Calculated properties

Within PBE+U, HgCoAs₂O₇ (C2/c) is found to have a lattice constant a of 14.99 Å, a lattice parameter b of 5.037 Å, a c of 9.304 Å and a β angle of the conventional unit cell of 101.2 deg.
Co₄HfZrSi₄ (Cmmm) (strained +4.5% in shear between [001] and [100]) was studied in DFT-PBE, where its density of electronic states g(E) within roughly 0.2 eV on either side of the Fermi level equals 0.530 states/eV per atom.
Within DFT-PBEsol, KLaTi₂O₆ (P4/mmm) (+1.2% (001) biaxial strain) is found to have a lattice constant a of 3.933 Å, a c of 7.743 Å, a density of 5.126 g/cm3, an average nearest-neighbour interatomic distance of 2.100 Å, a shortest K–X distance (X in the first shell) of 2.781 Å and a distance from K to its farthest first-shell neighbor of 2.882 Å.
Within PBEsol+D3(BJ), PbSnBr₆ (R3) is found to have an enthalpy of formation of -1.0 eV atom⁻¹.